{"formula": "Cr3 Fe1 W2", "sg": "Amm2, No. 38", "case": "fixed W2Cr3Mo cell", "xc": "r2SCAN", "remark": "doubtful", "average nearest-neighbour interatomic distance [angstrom]": 2.583, "mean Fe-site bond distance (CN = 14) [angstrom]": 2.781}
{"formula": "Al2B2P3As", "sg": "P3m1", "case": "+4.5% shear strain between [0001] and [11-20]", "xc": "r2SCAN", "average nearest-neighbour interatomic distance [angstrom]": 2.123, "minimum distance from B to its nearest neighbors [angstrom]": 1.986, "d_max from B to its first coordination shell [angstrom]": 2.160}
{"formula": "MgLaNiSi2", "sg": "I-4m2", "case": "on the lattice of MgLaPdSi2", "xc": "r2SCAN", "average nearest-neighbour interatomic distance [angstrom]": 2.664, "mean Ni-site bond distance (CN = 4) [angstrom]": 2.576}
{"formula": "Co1 Zr5", "sg": "P4/mmm, No. 123", "case": "+4.5% shear deformation between [100] and [001]", "xc": "r2SCAN", "average nearest-neighbour interatomic distance [angstrom]": 2.908, "minimum distance from Zr to its nearest neighbors [angstrom]": 2.680, "d_max from Zr to its first coordination shell [angstrom]": 3.261}
{"formula": "ScCu4Ga", "sg": "Cmmm", "case": "on the lattice of YCu4Ga", "xc": "r2SCAN", "average nearest-neighbour interatomic distance [angstrom]": 2.569, "mean Sc-site bond distance (CN = 18) [angstrom]": 3.132}
{"formula": "Ag1 Ca3", "sg": "P-6m2, No. 187", "case": "fixed Ca3Mg cell", "xc": "r2SCAN", "average nearest-neighbour interatomic distance [angstrom]": 3.335, "mean Ag-site bond distance (CN = 12) [angstrom]": 3.505}
{"formula": "C1 Ti1 Y1", "sg": "P4/nmm, No. 129", "case": "fixed YTiO cell", "xc": "r2SCAN", "average nearest-neighbour interatomic distance [angstrom]": 2.069, "mean C-site bond distance (CN = 6) [angstrom]": 2.345}
{"formula": "Ca1 In1 La1 Zn3", "sg": "P3m1, No. 156", "case": "fixed BaLaZn3In cell", "xc": "PBEsol", "average nearest-neighbour interatomic distance [angstrom]": 2.945, "mean Ca-site bond distance (CN = 14) [angstrom]": 3.560}
{"formula": "ordered AgIn0.5Ga0.5SeTe", "sg": "C2, No. 5", "case": "(001) biaxial strain, ε∥ = +3%, ε⊥ = 0", "xc": "HSE06", "average nearest-neighbour interatomic distance [angstrom]": 2.622, "minimum distance from Se to its nearest neighbors [angstrom]": 2.478, "d_max from Se to its first coordination shell [angstrom]": 2.862}
{"formula": "Ba1 Sr1 Zn1", "sg": "P4/mmm, No. 123", "case": "fixed BaCaZn cell", "xc": "r2SCAN", "average nearest-neighbour interatomic distance [angstrom]": 3.338, "mean Sr-site bond distance (CN = 5) [angstrom]": 3.376}
{"formula": "Al1 As1 Ga2 P2", "sg": "I-4m2, No. 119", "case": "(001) biaxial strain, ε∥ = -2.25%, ε⊥ = 0", "xc": "r2SCAN", "average nearest-neighbour interatomic distance [angstrom]": 2.349, "minimum distance from Ga to its nearest neighbors [angstrom]": 2.340, "d_max from Ga to its first coordination shell [angstrom]": 2.395}
{"formula": "Al1 Ni1 Ru1 Ti1", "sg": "F-43m, No. 216", "case": "fixed HfRuNiAl cell", "xc": "PBEsol", "average nearest-neighbour interatomic distance [angstrom]": 2.654, "mean Ti-site bond distance (CN = 8) [angstrom]": 2.654}